{"compound": "defect chalcopyrite CdIn2Te4", "space_group": "I-4", "method": "HSE06+D3", "theoretical minimum direct band gap [eV]": 1.72, "ρ [g/cc]": 6.03, "formation energy with respect to competing phases [meV per atom]": -19, "experimental value": "smallest direct gap 1.25 eV (293 K, unpolarized, optical absorption), density 5.9 g/cm³ (defect chalcopyrite)"}
{"compound": "Y3HfN4", "space_group": "C2/m", "method": "r2SCAN, with independent particles", "extinction coefficient k of the film at 365 nm": 0.87, "365 nm refractive index (RI) of the film": 2.64}